Computed values

tetragonal rubidium potassium cadmium chloride (RbKCdCl4) in #107
functional: r²SCAN+rVV10
distance between the nearest cadmium and chlorine atoms: 2.58 angstrom
distance between the nearest potassium and chlorine atoms: 3.11 angstrom
distance between the nearest rubidium and chlorine atoms: 3.14 angstrom

hexagonal Y5Sc intermetallic in #189
functional: r2SCAN
ħω_p: 2.54 eV
r.m.s. Fermi speed: 3.30 ×10⁵ m/s
ρ0λ product: 26.4 ×10⁻¹⁶ Ω m²
smallest principal plasma frequency: 2.00 eV
maximum plasma energy ħω_p: 3.37 eV
best-axis ρλ: 15.4 ×10⁻¹⁶ Ω m²

CaAg2Au2 in I4/mmm
functional: r2SCAN
remark: metallic, and in good metals electrons carry most of the heat
K/G: 4.82
longitudinal speed of sound: 3.18 km/s
vt: 1.28 km/s
mean sound speed: 1.45 km/s
Debye temperature: 156 K
minimum lattice thermal conductivity: 0.42 W/(m·K)

MgAg6 in R-3m
functional: r2SCAN
Vzz at the Mg nucleus: 0.02 ×10²¹ V/m²

tetragonal rubidium lanthanum chromium oxide (RbLaCr2O8) in #126
functional: r2SCAN
E_hull: 0.0 meV/atom
cohesive energy (E_coh): 5.29 eV atom⁻¹
mass density: 4.06 g cm⁻³

monoclinic scandium hafnium tin nitride (Sc2Hf4Sn3N3) in #15
functional: r2SCAN
N(EF) with SOC: 0.35 per eV per atom

orthorhombic Nb6Ru5Cu intermetallic in #71
functional: r2SCAN
average QTAIM atomic volume of Nb: 13.6 Å3
average QTAIM atomic volume of Ru: 18.5 Å3
average QTAIM atomic volume of Cu: 13.8 Å3

triclinic lithium iridium oxide (Li6Ir2O7) in #2
functional: r²SCAN + spin-orbit coupling
r2SCAN-calculated gap including spin-orbit effects: 0.23 eV

tetragonal cesium lead chromium bromide (Cs2PbCrBr6) in #139
functional: r²SCAN+U+rVV10
cell volume per atom: 34.9 Å³ per atom

cubic ruthenium rhodium gallium germanide (RuRhGaGe) in #216
functional: r2SCAN
real dielectric function ε1(633 nm): 4.4
optical dielectric constant (imaginary part, 633 nm): 19

rhombohedral Ba2RhAg intermetallic in #160
functional: r²SCAN+rVV10
per-atom electron population of the occupied Ba(5p) states: 6.0
mean energy of the filled barium 5p states measured from the Fermi level: -13.96 eV
per-atom electron population of the occupied Rh(4d) states: 8.9
mean energy of the filled rhodium 4d states measured from the Fermi level: -1.32 eV
per-atom electron population of the occupied Ag(4d) states: 9.8
mean energy of the filled silver 4d states measured from the Fermi level: -4.90 eV

tetragonal Mg12ZnIn3 intermetallic in #123
functional: r2SCAN
hyperbolic window width: 0.00 eV
average imaginary part of the interband relative permittivity (800–2500 nm): 50

tetragonal europium dysprosium niobium oxide (Eu2DyNbO6) in #87
functional: r2SCAN
me* (DOS): 1.8 mₑ
effective DOS Nc (T = 300 K): 5.9e+19 per cm³
CB1–CB2 separation within the CBM spin channel: 0.00 eV
energy distance to the bottom of the conduction band of opposite spin: 0.08 eV
density-of-states mass md* for holes: 28 mₑ
effective valence band density of states (300 K): 3.8e+21 per cm³

rhombohedral SrMg2Pd2Sn2 intermetallic in #166
functional: r2SCAN
remark: metallic, and in good metals electrons carry most of the heat
K/G: 2.32
longitudinal speed of sound: 3.93 km/s
vt: 2.06 km/s
mean sound speed: 2.30 km/s
Debye temperature: 241 K
minimum lattice thermal conductivity: 0.56 W/(m·K)

Ag4Al3 in C2/m
functional: r2SCAN
ħω_p: 6.45 eV
r.m.s. Fermi speed: 9.70 ×10⁵ m/s
ρ0λ product: 12.2 ×10⁻¹⁶ Ω m²
smallest principal plasma frequency: 5.90 eV
maximum plasma energy ħω_p: 6.86 eV
best-axis ρλ: 10.8 ×10⁻¹⁶ Ω m²

C10H9O3N2Cl·H2O in P1
functional: r²SCAN+rVV10 shifted to the HSE06 gap
RI (long-wavelength limit): 1.81
high-frequency dielectric constant ε∞: 3.29
real refractive index (589 nm): 1.88
double refraction at long wavelengths: 0.555
double refraction for 589 nm light: 0.669
Abbe number (νd): 14

AuGaCl5 in C2/c
functional: r²SCAN+rVV10
ratio of absorption cross-section to particle volume for a small sphere suspended in water at wavelengths of 400 to 700 nm: 4.3 μm²/μm³
ratio of absorption cross-section to particle volume for a small sphere suspended in water at wavelengths of 700 to 1350 nm: 16 μm²/μm³

MgCN2 in I-42d
functional: r2SCAN
per-atom electron population of the occupied C(2p) states: 1.9
centroid of the occupied C 2p PDOS (E_VBM = 0): -4.45 eV
per-atom electron population of the occupied N(2p) states: 4.2
centroid of the occupied N 2p PDOS (E_VBM = 0): -2.95 eV

orthorhombic Fe3GaAl2 intermetallic in #47
functional: r2SCAN
compression modulus: 137 GPa

CsRbNaBP2 in C2/m
functional: r²SCAN+rVV10
distance between the nearest boron and phosphorus atoms: 1.77 angstrom
distance between the nearest sodium and phosphorus atoms: 2.89 angstrom
distance between the nearest cesium and boron atoms: 3.34 angstrom
distance between the nearest rubidium and boron atoms: 3.35 angstrom

monoclinic C6H6AsBrO3 in #14
functional: r²SCAN+rVV10
me* (DOS): 9.1 mₑ
effective DOS Nc (T = 300 K): 6.9e+20 per cm³
energy offset of the second conduction band from the first: 0.00 eV
mh: 5.2 mₑ
density-of-states mass md* for holes: 7.5 mₑ
effective valence band density of states (300 K): 5.2e+20 per cm³

YTiNbO6 in P-31c
functional: r2SCAN
calculated Eg (direct): 3.78 eV

cubic Y5Ru3Ga2 intermetallic in #199
functional: r2SCAN
ratio of absorption cross-section to particle volume for a small sphere suspended in water at wavelengths of 400 to 700 nm: 11 μm²/μm³
ratio of absorption cross-section to particle volume for a small sphere suspended in water at wavelengths of 700 to 1350 nm: 4.5 μm²/μm³

tetragonal scandium titanium aluminum carbide (ScTi2AlC) in #123
functional: r2SCAN
D(EF): 0.55 per eV per atom

rhombohedral Y2(CN2)3 in #167
functional: r²SCAN shifted to the HSE06 gap
refractive index perpendicular to the c axis at 589 nm: 1.71
RI at 589 nm (along c): 2.33

tetragonal gold silver antimonide (Au2AgSb) in #123
functional: r2SCAN
formation enthalpy: 0.07 eV atom⁻¹

tetragonal strontium europium chloride (Sr3EuCl8) in #139
functional: r²SCAN+rVV10
μ0M: 0.24 T

tetragonal Ta2FeCo9 intermetallic in #123
functional: r2SCAN
average net Bader charge per Ta atom: 1.25 e
average net Bader charge per Fe atom: 0.31 e
average net Bader charge per Co atom: -0.31 e

monoclinic Ba6BiSb2As in #14
functional: r²SCAN+rVV10
electron band mass: 0.28 mₑ

monoclinic bismuth scandium sulfide (BiScS3) in #11
functional: r²SCAN+rVV10 shifted to the HSE06 gap
n (λ = 589 nm, E at 27° to a): 3.02
refractive index nb at 589 nm: 3.17
principal index of refraction at λ = 589 nm with vibration direction 41° from c: 3.40

monoclinic Sc3Ag2Ga4 intermetallic in #12
functional: r2SCAN
hyperbolic window width: 0.00 eV
average imaginary part of the interband relative permittivity (800–2500 nm): 32

Sc2VPt9 in P4/mmm
functional: r2SCAN
cell volume per atom: 15.4 Å³ per atom